| Formula | Symmetry | Case | Theory | Remark | Ionization potential (IP) [eV] | experiment |
|---|---|---|---|---|---|---|
| WSSe | - | neutral W vacancy in a sheet, 36-atom cell | GGA-PBE | doubtful | 4.8 | - |
| Cs2O | - | (11-20) film, about 8 Å thick, with K for the outermost Cs | r2SCAN meta-GGA | - | 1.8 | - |
| low quartz (SiO2) | - | (0001) slab, 7.4 Å thick layer | GGA-PBE | - | 8.4 | SiO2 (amorphous): ionisation energy = 9.4 eV |
| BiSbTe3 | R3m | free-standing 2D crystal, 2 monolayers | HSE06@PBE | doubtful | 4.8 | - |
| CuGaAsBr | R3m | (11-20) slab, 8.1 Å thick layer | PBE+D4 | - | 5.2 | - |
| ReAg2Cl6 | R-3 | sheet, 1 layer | DFT-LDA | - | 6.3 | - |
| ZrTiO4 | Pmn21 | (100) surface, 7.9 Å film | PBE+U | - | 7.1 | - |
| SnSi2Ge3 | I-4m2 | (100) slab, slab thickness 6.1 Å, H-passivated | GGA-PBE | - | 4.5 | - |